Computed values

According to SevenNet-0 (machine-learned potential), Al2GaF9 [P-3m1] has a formation energy of -3.19 eV atom⁻¹.